Calculated properties

compound & case & theory & remark & surface formation energy [J/m^2] \\
\hline
sigma-nickel diphosphate & (010) facet, thickness t = 9.8 Å & BEEF-vdW & not the ground state; doubtful: it includes the strain energy of another functional's geometry & 0.49 \\